Simulation summary

According to PBEsol, the (110) surface plane of In3AuZr4 in P4/mmm, No. 123 (t_film = 8.8 Å) has a mean density of states in a window of roughly ±0.2 eV centred on E_F of 0.972 states/eV per atom.
At the r2SCAN level, the (100) surface plane of IrRu3 in Imm2, No. 44 (t_film = 5.4 Å) shows a mean density of states in a window of roughly ±0.2 eV centred on E_F of 1.394 states/eV per atom.
At the LDA level, CaAuInGa in Cmc21 shows a mean density of states in a window of roughly ±0.2 eV centred on E_F of 0.330 states/eV per atom.
At the r2SCAN level, the (100) surface plane of ScLa2Ge2 in P4/mbm, No. 127 (t_film = 7.5 Å) shows a mean density of states in a window of roughly ±0.2 eV centred on E_F of 1.250 states/eV per atom.
At the PBEsol level, the (110) surface plane of brannerite Ti2UO6 (t_film = 10.3 Å) (remark: doubtful) shows a mean density of states in a window of roughly ±0.2 eV centred on E_F of 0.739 states/eV per atom and a spin polarization near E_F of 96.97 %.
At the r2SCAN level, the (110) surface plane of Nb2Ti2CN3 in P4mm, No. 99 (t_film = 8.7 Å) shows a mean density of states in a window of roughly ±0.2 eV centred on E_F of 0.404 states/eV per atom.
At the r2SCAN level, the (10-10) surface plane of Zn3PdPt2Zr3 in P-62m, No. 189 (t_film = 18.6 Å) shows a mean density of states in a window of roughly ±0.2 eV centred on E_F of 0.609 states/eV per atom.
According to rMS-RPBEl, the (110) surface of Hf2TaMoSi2 in Pmc21 (9.7 Å film) has a mean density of states in a window of roughly ±0.2 eV centred on E_F of 0.624 states/eV per atom.
At the HSE03 level, the (110) surface plane of AgNiPt4 in P4/mmm, No. 123 (t_film = 7.8 Å) shows a mean density of states in a window of roughly ±0.2 eV centred on E_F of 0.453 states/eV per atom, a spin polarization near E_F of -5.43 % and a largest atomic spin magnetic moment of 1.404 μB.
At the MS0 level, the (110) surface plane of Al4Ag2La3 in C2/m, No. 12 (t_film = 8.5 Å) shows a mean density of states in a window of roughly ±0.2 eV centred on E_F of 0.710 states/eV per atom.
According to r2SCAN, the (10-10) surface of MgYNi2Ga2 in P-3m1 (3.6 Å film) has a mean density of states in a window of roughly ±0.2 eV centred on E_F of 0.591 states/eV per atom.
At the PBEsol level, the (010) surface plane of ZnRhCa in Pnma, No. 62 (t_film = 13.1 Å) shows a mean density of states in a window of roughly ±0.2 eV centred on E_F of 0.435 states/eV per atom.
According to PBEsol, the (11-20) surface of IrCo2Ni in P-6m2 (5.2 Å film) has a mean density of states in a window of roughly ±0.2 eV centred on E_F of 1.551 states/eV per atom, a spin polarization near E_F of -41.93 % and a largest atomic spin magnetic moment of 1.944 μB.
At the LDA level, the (100) surface of CaRuIrSi2 in I-4m2 (8.2 Å film) shows a mean density of states in a window of roughly ±0.2 eV centred on E_F of 0.605 states/eV per atom.
At the HSE06 level, a (11-20)-oriented film of iridium monoboride (~14 Å thick, outermost Ir replaced by Ru) shows a mean density of states in a window of roughly ±0.2 eV centred on E_F of 0.264 states/eV per atom.
At the r2SCAN level, the (11-20) surface plane of MoWGe2 in P-6m2, No. 187 (t_film = 7.9 Å) shows a mean density of states in a window of roughly ±0.2 eV centred on E_F of 0.250 states/eV per atom.
At the LDA level, a (0001)-oriented film of RuV2 (around 13 Å thick, {111} surface in the parent cubic setting, substitutional Cr on the outermost V sites) shows a mean density of states in a window of roughly ±0.2 eV centred on E_F of 0.846 states/eV per atom.
At the MS1 level, AsP in P2_1/m, No. 11 shows a mean density of states in a window of roughly ±0.2 eV centred on E_F of 0.078 states/eV per atom.
According to PBEsol, the (11-20) surface plane of Hf2MgC in R3m, No. 160 (t_film = 8.1 Å) has a mean density of states in a window of roughly ±0.2 eV centred on E_F of 0.766 states/eV per atom.
According to r2SCAN, the (100) surface plane of Nb5Ti in Cmmm, No. 65 (t_film = 6.9 Å) has a mean density of states in a window of roughly ±0.2 eV centred on E_F of 1.316 states/eV per atom.
According to r2SCAN, the (010) surface of WAlO4 in P21/c (4.5 Å film) has a mean density of states in a window of roughly ±0.2 eV centred on E_F of 0.176 states/eV per atom.
At the SG4 level, the (010) surface plane of PtBa2Si in Amm2, No. 38 (t_film = 10.1 Å) shows a mean density of states in a window of roughly ±0.2 eV centred on E_F of 0.798 states/eV per atom.
At the HSE06 level, the (010) surface of Fe4Pd3Ni in C2/m (6.8 Å film) shows a mean density of states in a window of roughly ±0.2 eV centred on E_F of 0.343 states/eV per atom and a largest atomic spin magnetic moment of 3.458 μB.
According to PBEsol, the (11-20) surface of Cr2SbTe6 in P-31m (7.0 Å film) (remark: not the ground state) has a mean density of states in a window of roughly ±0.2 eV centred on E_F of 0.656 states/eV per atom, a spin polarization near E_F of 25.80 % and a largest atomic spin magnetic moment of 2.270 μB.
According to PBEsol, the (100) surface plane of InCuAg3 in Pnma, No. 62 (t_film = 7.0 Å) has a mean density of states in a window of roughly ±0.2 eV centred on E_F of 0.341 states/eV per atom.
According to PBEsol, the (10-10) surface plane of Pd3Ti3Ge2Si in P-62m, No. 189 (t_film = 22.6 Å) has a mean density of states in a window of roughly ±0.2 eV centred on E_F of 0.709 states/eV per atom.
At the r2SCAN level, VLaOSe2 in C2/m, No. 12 (remark: doubtful) shows a mean density of states in a window of roughly ±0.2 eV centred on E_F of 0.150 states/eV per atom.
At the HISS level, the (100) surface plane of GaCu2LaGe in P4/nmm, No. 129 (t_film = 6.3 Å) (remark: doubtful) shows a mean density of states in a window of roughly ±0.2 eV centred on E_F of 0.407 states/eV per atom.
According to r²SCAN+SOC, the (100) surface of ZrPS in P4/nmm (3.6 Å film) has a mean density of states in a window of roughly ±0.2 eV centred on E_F of 0.883 states/eV per atom.
At the HSE06 level, the (0001) surface plane of Ni3Nb in P6_3/mmc, No. 194 (t_film = 6.4 Å) shows a mean density of states in a window of roughly ±0.2 eV centred on E_F of 0.544 states/eV per atom.
At the r2SCAN level, the (100) surface of LaCoIrGe2 in I-4m2 (4.1 Å film) shows a mean density of states in a window of roughly ±0.2 eV centred on E_F of 0.758 states/eV per atom.
At the r2SCAN level, the (11-20) surface of Sc2AsS in R-3m (13.1 Å film) shows a mean density of states in a window of roughly ±0.2 eV centred on E_F of 0.497 states/eV per atom.